First-principles data

crystal	symmetry	case	method	remark	result
W3GeSi5	C2	(001) surface, 13.3 Å film	LDA	-	calculated band gap 0.0 eV
ScNbSe₂Te₂	Pmn2₁	-	rVV10	doubtful: it includes the strain energy of another functional's geometry	formation energy -0.8 eV/atom
hexagonal GeO₂	-	(0001) surface plane, 9.6 Å thick	GGA-PBE	-	electron affinity 4.9 eV
TiSiO₄	F4̄3m	Bi_{Si} defect, 1-in-4 replacement	AM05	-	net spin moment of the cell 1 μB; largest spin moment on one atom 0.164 μB
BaGa₃Sn₂	P3̄m1	-	WC	doubtful	density of states within about 0.4 eV of the Fermi level 0.379 states/eV per atom
In₂AlP₃	P3m1	(112̄0) surface plane, 8.1 Å thick	HSE06@PBE	-	calculated smallest direct gap 2.341 eV
TiNbAlC	P6̄m2	Si_{Al} defect (next to 6 Al and 6 Nb), 1-in-8 replacement	PET-OMAD-S (machine-learned potential)	-	substitution energy -0.2 eV
YSc₂N₃	I4/mmm	(110) surface plane, 6.9 Å thick	RPBE	-	electron affinity 2.6 eV
Ag3Sb	Pmm2	Cd substituting for Ag (site 3 of 3), 8.33% Cd	GGA-PBE	-	density of states within about 0.4 eV of the Fermi level 0.321 states/eV per atom
In2NAs	P3m1	-	AM05	-	density of states within about 0.2 eV of the Fermi level 0.182 states/eV per atom; mean Fermi velocity 3.998 10⁵ m/s
NiSb2	Pnnm	(010) surface, 6.3 Å film	r²SCAN	-	calculated band gap 0.0 eV
willemite-II Si₃N₄	-	C_{N} defect, 1-in-16 replacement	r²SCAN	-	net spin moment of the cell 0.999 μB; largest spin moment on one atom 0.386 μB
GaCCl	P3̄m1	2D slab, layer number N = 1	optB88-vdW	doubtful: it includes the strain energy of another functional's geometry	formation energy -0.2 eV/atom
ZrTiNbN₃	Imm2	(010) surface plane, 6.6 Å thick	GGA-PBEsol	-	density of states within about 0.2 eV of the Fermi level 0.362 states/eV per atom
SnGeS2	Cm	(010) surface, 7.7 Å film	GGA-PBEsol	-	electron affinity 3.9 eV
LiNi₂Tl	P6₃/mmc	-	GGA-PBEsol	-	density of states within about 0.4 eV of the Fermi level 0.721 states/eV per atom